Computed values

hexagonal TiCrB4 (P6/mmm) was studied in PET-OMat-S (machine-learned potential), where its volume equals 8.1 Å³ per atom.
hexagonal Nb4B2GeSe (P-6m2) was studied in MACE-MPA-0 (machine-learned potential), where its E_f equals -0.61 eV per atom.